Computed values

Calculations on the reaction [C5H14NSi]* + CoCp(CO)2 → C5H5* + [C5H14NSi]Co(CO)2* (CoCp(CO)2 = dicarbonyl(cyclopentadienyl)cobalt) at a full inhibitor layer of (dimethylamino)trimethylsilane (bound by SiMe3(NMe2) → SiC5H14N* + ½ H2; 1.9 per nm²) on bare ruthenium(0001) (1.57 nm² surface unit cell, gas-phase pressure of 10 Pa) with transition-state theory on rev-vdW-DF2//r2SCAN+rVV10 (remark: not checked against measurements; from a constrained structure, not a true saddle; with estimated vibrations) yield a log10 k_fwd (k_fwd in s⁻¹, adsorbed reactant) at 250 °C of -11.7. Calculations on the reaction SiMe3(NMe2) → SiMe3* + NMe2* (with further changes of bonds; SiMe3(NMe2) = (dimethylamino)trimethylsilane) on amorphous HfO₂ with 6.7×10¹⁴ OH/cm² (1.19 nm² surface unit cell, gas-phase pressure of 10 Pa) with transition-state theory on HSE06-D3(BJ)//r2SCAN+rVV10 (remark: r2SCAN+rVV10 missed its lab check on sticking probabilities; one patch of a glass that a learned potential made; with estimated vibrations) yield a log10 k_fwd (k_fwd in s⁻¹, adsorbed reactant) at 250 °C of -3.3. With transition-state theory on optB88-vdW//r2SCAN+rVV10, we obtain for the reaction [C5H13O2Si]* + Ru(tmm)(CO)3 → [C5H13O2Si]Ru(tmm)(CO)2* + CO (Ru(tmm)(CO)3 = tricarbonyl(trimethylenemethane)ruthenium) at a full inhibitor layer of trimethoxy(propyl)silane (bound by Si(nPr)(OMe)3 + H* → SiC5H13O2* + CH4O; 2.8 per nm²), less one molecule per cell, on amorphous SiO₂ with 4.1×10¹⁴ OH/cm² (1.45 nm² surface unit cell, gas-phase pressure of 10 Pa) (remark: not checked against measurements; an unconfirmed saddle; one patch of a glass that a learned potential made; the slab has a lower form; with estimated vibrations) a log10 k_fwd (k_fwd in s⁻¹, adsorbed reactant) at 250 °C of -7.7. Calculations on the reaction [C2H3O2]* + MoO2Cl2 → Cl* + [C2H3O2]MoO2Cl* at a full inhibitor layer of acetic acid (bound by AcOH + OH* → C2H3O2* + H2O; 5.4 per nm²), less one molecule per cell, on amorphous Al₂O₃ with 7.2×10¹⁴ OH/cm² (1.11 nm² surface unit cell, gas-phase pressure of 10 Pa) with transition-state theory on optB88-vdW//r2SCAN+rVV10 (remark: not checked against measurements; one patch of a glass that a learned potential made; the reference layer relaxed to a lower form; the slab has a lower form; with estimated vibrations) yield a log10 k_fwd (k_fwd in s⁻¹, adsorbed reactant) at 400 °C of 2.4. With transition-state theory on optB88-vdW//r2SCAN+rVV10, we obtain for the reaction Hf(NMe2)4 → Hf(NMe2)3* + NMe2* (Hf(NMe2)4 = tetrakis(dimethylamido)hafnium) at a full inhibitor layer of isopropanol (bound by iPrOH → C3H7O* + ½ H2; 4.0 per nm²), less one molecule per cell, on bare W(110) (1.48 nm² cell, gas at 10 Pa) (remark: not checked against measurements; the inhibitors move aside, over an unknown barrier; with estimated vibrations) a log10 k_fwd (k_fwd in s⁻¹, adsorbed reactant) at 250 °C of -8.3. Calculations on the reaction N-H* + Hf(MeCp)2Me(OMe) → N-Hf(MeCp)2Me* + MeOH (Hf(MeCp)2Me(OMe) = methoxo(methyl)bis(methylcyclopentadienyl)hafnium) at a full inhibitor layer of acetic acid (bound by AcOH + NH2* → C2H3O2* + NH3; 4.3 per nm²), less one molecule per cell, on a-Si₃N₄ with 4.3 NH₂/nm² and 4.3 NH/nm² (1.16 nm² surface unit cell, gas-phase pressure of 10 Pa) with transition-state theory on rev-vdW-DF2//r2SCAN+rVV10 (remark: not checked against measurements; a spectator ligand has slipped on or left its metal; its edge-sharing tetrahedra may be unusually reactive; one patch of a glass that a learned potential made; the slab has a lower form; with estimated vibrations) yield a log10 k_fwd (k_fwd in s⁻¹, adsorbed reactant) at 250 °C of -13.9.